GaGeS<sub>3</sub> (C2/m) | r²SCAN+rVV10 | nearest neighbours (Ge–S): 2.23 Å | nearest neighbours (Ga–Ga): 2.41 Å
In<sub>4</sub>Au<sub>3</sub>PtBa<sub>2</sub> (P-4m2) | DFT (r2SCAN) | electrons per atom (filled shells, In 5s): 1.4 | band centre from the Fermi level (filled shells, In 5s): -5.47 eV | electrons per atom (filled shells, In 5p): 2.3 | band centre from the Fermi level (filled shells, In 5p): -2.78 eV
C<sub>13</sub>H<sub>9</sub>AlBCl<sub>6</sub>N (P-1) | r²SCAN+rVV10 | mean Bader basin volume (N): 12.8 Å³ | mean Bader basin volume (H): 6.2 Å³ | mean Bader basin volume (Al): 4.5 Å³ | mean Bader basin volume (B): 2.4 Å³ | mean Bader basin volume (C): 10.6 Å³ | mean Bader basin volume (Cl): 34.2 Å³
BiZrHf<sub>2</sub> (P2<sub>1</sub>/m) | DFT (r2SCAN) | mean Bader basin volume (Hf): 20.2 Å³ | mean Bader basin volume (Zr): 19.6 Å³ | mean Bader basin volume (Bi): 33.9 Å³
Au<sub>4</sub>BaAs<sub>3</sub> (P4/mmm) | DFT (r2SCAN) | field gradient Vzz (Ba): -4.49 ×10²¹ V/m² | field gradient's asymmetry (Ba): 0.00 | quadrupole coupling size (Ba): 25.6 MHz | highest NQR line (Ba): 12.8 MHz
ZnFeMnN (R3m) | DFT (r2SCAN) | mean Bader basin volume (Mn): 10.6 Å³ | mean Bader basin volume (Fe): 10.8 Å³ | mean Bader basin volume (Zn): 15.2 Å³ | mean Bader basin volume (N): 9.4 Å³
PdPtZnIn (F-43m) | DFT (r2SCAN) | colour CIELAB (L*): 79 | colour CIELAB (a*): 8 | colour CIELAB (b*): 22 | colour CIELAB (C*): 24
BiGa<sub>2</sub>In<sub>3</sub> (Pn-3m) | DFT (r2SCAN) (remark: elastically unstable) | density: 7.09 g/cm³
MnLiFr<sub>2</sub>H<sub>6</sub> (P-3m1) | DFT (r2SCAN) | mean spins with what they induce (Mn): 2 μB
PaLiNa<sub>2</sub>Se<sub>4</sub> (P2/m) | hybrid DFT (HSE06) | calculated band gap: 2.23 eV
TiSrF<sub>6</sub> (R-3m) | hybrid DFT (HSE06) | calculated band gap: 6.58 eV
Ti<sub>2</sub>BC (Cmcm) | DFT (r2SCAN) | nearest neighbours (B–B): 1.80 Å | nearest neighbours (Ti–C): 2.07 Å
Ga<sub>2</sub>LiKCs<sub>4</sub>F<sub>12</sub> (R-3m) | r²SCAN + spin-orbit coupling | valence spin splitting: 0.00 meV | valence spin splitting coefficient α: 0.00 eV Å | conduction spin splitting: 0.00 meV | conduction spin splitting coefficient α: 0.00 eV Å
Pu<sub>3</sub>MnTl<sub>4</sub>O<sub>12</sub> (Im-3m) | r²SCAN shifted to the HSE06 gap | direct absorption at 589 nm: 23 per μm | efficiency of an ideal solar cell 0.5 μm thick by direct absorption: 26.0 %
Y3Cu4In7 (C2/m) | DFT (r2SCAN) | interband ε2 (0.5 eV): 61 | interband ε2 (0.75 eV): 51 | interband ε2 (1 eV): 45 | interband ε2 (1.25 eV): 40 | interband ε2 (1.5 eV): 31 | interband ε2 (2 eV): 19
Zr5Ru6Zn (Immm) | DFT (r2SCAN) | permittivity at 633 nm (ε1): 9.2 | permittivity at 633 nm (ε2): 21